At the RPA@PBEsol level, TiRhCo2 [P4/mmm] (remark: doubtful: it includes the strain energy of another functional's geometry) shows an E_form of -0.3 eV per atom.